Computed values

| formula | space group | theory | theoretical band gap [eV] |
|---|---|---|---|
| NbMo2ReS8 | Pm | rev-vdW-DF2 | 0.42 |